Calculated properties

| Crystal | Space group | Case | Functional | Remark | Result | experiment |
|---|---|---|---|---|---|---|
| Cu9In2Ge | P4/mmm | - | HISS+SOC | - | calculated band gap 0.0 eV | - |
| Ca2CrVO6 | C2/m, no. 12 | - | GGA-PBEsol | - | net magnetic moment μ 0.3 Bohr magnetons per atom | - |
| PtTl2F6 | P-3m1, no. 164 | +3% uniaxial strain along [1-100], other dimensions held | r2SCANh | - | calculated minimum vertical band gap 3.635 eV; median optical transition energy E_med 8.205 eV | - |
| B8 BaO | - | at 12 GPa | rigid-ion Morse (force field) | - | V/N 18 Å^3/atom | - |
| TiMo5Ge2 | P-4m2, no. 115 | - | SevenNet-0 (machine-learned potential) | without LO-TO splitting | highest-frequency Γ mode without LO–TO splitting 330 cm-1 | - |
| Sr4N2FI | R-3m, no. 166 | - | AM05 | - | electron effective mass m* 0.31 m0 | - |
| Co3PtAl2 | Cm, no. 8 | - | GGA-PBEsol | - | theoretical density 9.756 g/cm^3; avg. NN distance r_NN 2.446 Å; a-axis length 10.61 Å; lattice parameter b 2.698 Å; cell length c 5.172 Å; lattice angle β of the conventional cell 101.7 degrees | - |
| B2 TiPt | Pm-3m, no. 221 | - | MACE-MPA-0 (machine-learned potential) | - | E_form -0.8 eV per atom | - |
| rock-salt RbH | Fm-3m | - | r2SCAN+rVV10 | - | Poisson's ratio ν_H in the Hill approximation 0.218; longitudinal acoustic velocity (polycrystalline average) 3.023 km s⁻¹; polycrystalline shear wave velocity 1.816 km s⁻¹; θ_D^el 200.9 K | - |
| Mn2PtNi6 | C2/m, no. 12 | - | r²SCAN | - | a-axis length 8.067 Å; lattice parameter b 3.646 Å; cell length c 7.639 Å; theoretical density 10.24 g/cm^3; avg. NN distance r_NN 2.475 Å; lattice angle β of the conventional cell 108.5 degrees | - |
| Au7Cu2 | P-31m | - | GGA-PBEsol | - | density of states within about 0.2 eV of the Fermi energy 0.273 states/eV per atom | - |
| Ca2SnO4 | I4/mmm, no. 139 | - | DD-RSH-CAM | - | calculated band gap 6.0 eV | Ca2SnO4 (Pbam): band gap 5.05 eV |
| CrPt3Se8 | C2/m, no. 12 | - | DFT-LDA | - | net magnetic moment μ 0.2 Bohr magnetons per atom | - |
| Hf4MoIr3 | I4/mmm, no. 139 | - | PET-OMat-S (machine-learned potential) | - | elastic tensor component C44 75.52 GPa; Poisson's ratio ν_H in the Hill approximation 0.337; longitudinal acoustic velocity (polycrystalline average) 4.244 km s⁻¹; polycrystalline shear wave velocity 2.104 km s⁻¹; θ_D^el 270.3 K | - |
| C7H11NO5 | P-1, no. 2 | +2% uniaxial strain along [010] | r2SCAN+D3(BJ) | - | a-axis length 6.594 Å; lattice parameter b 7.140 Å; cell length c 9.664 Å; theoretical density 1.514 g/cm^3; avg. NN distance r_NN 1.093 Å; min. C–1NN distance 1.079 Å | - |
| L12 Ni3Ge | - | - | r2SCAN+rVV10 | doubtful: it includes the strain energy of another functional's geometry | E_form -0.3 eV per atom | formation enthalpy -117 kJ/mol |
| NbAg2 | P6/mmm, no. 191 | +3.38% shear strain between [0001] and [1-100] | SCAN | - | calculated band gap 0.0 eV | - |
| Ti5MoCu4 | P4/mmm, no. 123 | - | GGA-PBEsol | - | net magnetic moment μ 0.2 Bohr magnetons per atom | - |
| Sc2O3 | Pbca, no. 61 | +3.6% biaxial strain in the (100) plane | evGW0@r2SCAN | - | calculated band gap 6.4 eV | unstrained Sc2O3 (Ia-3): band gap 5.7 eV |
| CaSc2HfO6 | P-6m2, no. 187 | - | r²SCAN | doubtful: the gap is so narrow that the bands may be crossed or inverted | calculated minimum vertical band gap 0.074 eV | - |
| Cu2HgSiS4 | I-42m, no. 121 | at 8 GPa | PET-MAD-S 1.6+D3(BJ) (machine-learned potential) | - | V/N 17 Å^3/atom | - |
| InGa4AlP6 | Pmm2, no. 25 | - | r2SCAN+D3(BJ) | - | calculated band gap 1.8 eV | - |
| MgZn2O3 | P3m1, no. 156 | - | GGA-PBEsol | - | elastic tensor component C33 187.8 GPa; elastic tensor component C44 40.29 GPa; Poisson's ratio ν_H in the Hill approximation 0.358; longitudinal acoustic velocity (polycrystalline average) 6.356 km s⁻¹; polycrystalline shear wave velocity 2.986 km s⁻¹; θ_D^el 439.3 K | - |
| Co2Pt2Ni | Imm2, no. 44 | -2.25% biaxial strain in the (001) plane | EAM (force field) | - | V/N 12 Å^3/atom | - |
| ordered GeZnSe0.5Te1.5 | P3m1, no. 156 | - | r2SCAN+rVV10 | - | E_form -0.1 eV per atom | - |
| CrRh2 | I4/mmm, no. 139 | - | MACE-MPA-0 (machine-learned potential) | - | bulk modulus B 209 GPa | - |
| NdPt2Zn3 | P6/mmm, no. 191 | - | PET-OMat-S (machine-learned potential) | - | bulk modulus B 110 GPa | - |
| Hf2MoPt | P4/mmm | - | r²SCAN | - | density of states within about 0.2 eV of the Fermi energy 0.668 states/eV per atom; avg. Fermi velocity v_F 4.260 10⁵ m/s; G_VRH 68.62 GPa; Young's modulus (Voigt–Reuss–Hill average) 183.0 GPa; elastic tensor component C11 283.1 GPa; elastic tensor component C12 152.5 GPa | - |
| Pd9Ni2Te | P4/mmm, no. 123 | - | HSE | - | maximum atom-resolved spin moment 1.449 μ_B | - |
| Zr3Pt4As4 | I-42m | - | GGA-PBEsol | - | V/N 20 Å^3/atom | - |
| Ca3Mg2Cu2P4 | P-3m1, no. 164 | - | GGA-PBEsol | doubtful: the gap is so narrow that the bands may be inverted | electron effective mass m* 0.46 m0 | - |
| ordered Ga0.5Al1.5NP | P3m1, no. 156 | +1.5% biaxial strain in the (11-20) plane, other dimensions held | HSE12 | - | calculated minimum vertical band gap 0.210 eV | - |